Computed values

Task: estimate the HSE06 result for a (111) slab of tetragonal WO3 [P4/nmm, #129] (outermost layer half a plane of O, subsurface W, from the bulk band edges).
Answer: ionization potential 9.1 eV

Q: What does r2SCAN give for a (110) slab of CrB-type VB (outermost layer V, subsurface B)?
A: The work function φ is 3.0 eV.

Q: What does r2SCAN give for a neutral Sr vacancy in Sr(SCN)2 [C2/c] (Sr-rich)?
A: The formation enthalpy is 9.0 eV.

Task: estimate the r2SCAN result for the (010) surface of IrCuAl2 [Cmme] (ending in IrAl over CuAl and, on the other side, ending in CuAl over IrAl).
Answer: average surface energy of the two slab faces 2.13 J/m² and mean tensile surface stress averaged over in-plane directions 3.0 N/m